Calculated properties

Task: estimate the PBE+D3(BJ) result for CdSiAs₂ in #160.
Answer: volume per atom 24.9 Å3/atom

Q: What does AM05 give for a ZnSiO₃(100) slab in #12 (5.9 Å thick layer) (remark: doubtful: it includes the strain energy of another functional's geometry)?
A: The surface energy is 0.09 J m⁻².

Task: estimate the DFT-PBEsol result for Si₆Ge₃CSn₂ in #1.
Answer: calculated electronic band gap 0.00 eV

Q: What does DFT-PBE give for a K₂CuAs(010) slab in #63 (7.6 Å thick layer)?
A: The surface energy is 0.41 J m⁻².

Task: estimate the DFT-PBE result for Cl_S (4-fold site) in In₂V₂O₃S₃ in #5 (with 11.1% chlorine).
Answer: unit-cell parameter a 10.88 Å, b-axis length 5.756 Å, lattice constant c 6.395 Å, mean dopant–neighbour distance over the 4 closest atoms 2.809 Å and relative change in mean atomic volume 1.723 %

Q: What does PBEsol+D3 give for a CuPt-type In₀.₅Ga₀.₅As(112̄0) slab (4.2 Å thick layer)?
A: The calculated lowest direct band-gap energy E_dir is 1.687 eV.
Measurements on bulk In0.5Ga0.5As (alloy, F-43m) find a band gap of 0.75 eV.

Q: What does RPBE give for a MnP-type NiGe(010) slab (6.9 Å thick layer)?
A: The work function Φ is 4.20 eV.

Q: What does DFT-PBE give for a ScGaAlN₃(112̄0) slab in #156 (4.6 Å thick layer)?
A: The avg. NN distance rNN is 1.983 Å, the slab thickness d between the centres of the outermost atoms is 3.200 Å and the shortest interatomic contact is 1.916 Å.

Task: estimate the DFT (LDA) result for a (001) film of TiSi2 (about 9 Å thick).
Answer: average DOS within approximately ±0.2 eV of the Fermi level 0.806 states/eV per atom

Q: What does DFT (LDA) give for the (010) surface of SrF2 in Pnma (7.5 Å film) (remark: doubtful: it includes the strain energy of another functional's geometry)?
A: The surface energy is 0.73 J m⁻².
Experiment gives SrF2 (fluorite, Fm-3m) a surface energy of 0.356 J/m² (controlled cleavage).

Q: What does PBE+D3(BJ) give for AsP₃ in #8?
A: The enthalpy of formation is 0.04 eV/atom.

Task: estimate the PET-MAD-S 1.6 (machine-learned potential) result for Mg₂Sn in #189.
Answer: enthalpy of formation -0.05 eV/atom
In experiments on Mg2Sn (antifluorite, Fm-3m), the formation enthalpy is -76.57 kJ/mol (300 K).

Task: estimate the PET-OMat-S (machine-learned potential) result for Fe₄Co₆MnNi₅ in #69 (remark: doubtful: the cell and its end members may not have kept one structure).
Answer: excess enthalpy over a mechanical mixture of Pmmm Fe₂Co₃Ni₃ and Pmmm Fe₂Co₃Mn₃ 21.45 meV per atom

Q: What does DFT-PBE give for YB₆ in #221?
A: The unit-cell parameter a is 4.098 Å.
Experimentally, YB6 (Pm-3m) has a = 4.113 Å (cubic, CsCl type).

Task: estimate the DFT-PBEsol result for neutral V_In in ordered Sc₀.₅In₀.₅N in #166 (supercell of 28 atoms).
Answer: calculated maximum bandgap in the neighbourhood of the Fermi energy 2.018 eV and calculated HOMO-LUMO gap 0.000 eV

Q: What does AM05 give for Hf₄TiSnSiGeO₁₆ in #47 (remark: doubtful: the cell and its end members may not have kept one structure)?
A: The excess enthalpy over a mechanical mixture of Pmmm Hf₄Sn₂SiGeO₁₆ and Pmmm Hf₄Ti₂SiGeO₁₆ is 7.297 meV per atom.

Q: What does DFT-PBEsol give for Sb_Ge (next to 1 Se and 5 Te) in Sn₄Ge₂Se₃Te₃ in #6 (1-in-4 replacement)?
A: The substitution energy is 0.56 eV.

Task: estimate the rev-vdW-DF2 result for Ni₂SbTe₂ in #194.
Answer: average DOS within approximately ±0.4 eV of the Fermi level 0.539 states/eV per atom

Q: What does r2SCAN+D3(BJ) give for a two-dimensional crystal of AgP₂VSe₆ in #5 (2-layer)?
A: The avg. NN distance rNN is 2.286 Å, the vertical height h between the lowest and highest atoms is 10.22 Å and the average spacing between adjacent layers is 6.710 Å.

Q: What does DFT (LDA) give for a WNi(110) slab in #123 (5.6 Å thick layer)?
A: The work function Φ is 4.69 eV.

Q: What does DFT-r2SCAN give for BiCl₃ in #221?
A: The unit-cell parameter a is 5.393 Å, the ρ_calc is 3.338 g/cc, the avg. NN distance rNN is 2.697 Å and the average distance between Bi and its 6 nearest neighbours is 2.697 Å.
Experiment gives BiCl3 (Pna21) a density of 4.75 g/cm³ (given as specific gravity).

Task: estimate the PET-OMAD-S (machine-learned potential) result for the (100) surface of anhydrite (CaSO4) in Cmcm (3.5 Å film).
Answer: surface energy 0.37 J m⁻²

Task: estimate the PBE+D3(BJ) result for a two-dimensional crystal of TaAsBr in #160 (4-layer).
Answer: average DOS within approximately ±0.2 eV of the Fermi level 0.980 states/eV per atom

Task: estimate the DFT-PBE result for neutral Fᵢ in In₂AlSb₃ in #156 (vs. pure elements, 24 atoms/cell) (remark: doubtful: it includes the strain energy of another functional's geometry).
Answer: formation enthalpy -3.09 eV

Q: What does RPBE+D3 give for a two-dimensional crystal of ordered BiSbSe₀.₅STe₁.₅?
A: The CBM depth below vacuum is 4.57 eV.

Task: estimate the r2SCAN+rVV10 result for a slab cut parallel to the (001) plane of HfNi₄As₂ (with a thickness of about 8 Å, orientation given in the ordered crystal's own axes).
Answer: work function Φ 4.70 eV

Task: estimate the DFT-PBEsol result for H4Pb2CuO4Br2 in P4mm.
Answer: volume per atom 15.3 Å3/atom

Q: What does DFT-PBEsol give for a B₂NP(112̄0) slab in #160 (8.7 Å thick layer)?
A: The surface energy is 0.61 J m⁻².

Task: estimate the DFT-PBE result for LaCu₂InO₄ in #12.
Answer: unit-cell parameter a 11.69 Å, b-axis length 3.643 Å, lattice constant c 6.256 Å, ρ_calc 5.636 g/cc, avg. NN distance rNN 1.945 Å and β (conventional cell) 100.3 deg

Q: What does MACE-MPA-0 (machine-learned potential) give for ScGa3O6 in R3?
A: The B0 is 141 GPa.

Q: What does DFT-PBE give for a neutral O vacancy in corundum-type In2O3 in R-3c (30-atom cell)?
A: The calculated HOMO-LUMO gap is 0.017 eV.

Task: estimate the PBEsol+D3(BJ) result for a two-dimensional crystal of InTe in #160 (2-layer).
Answer: CBM depth below vacuum 4.13 eV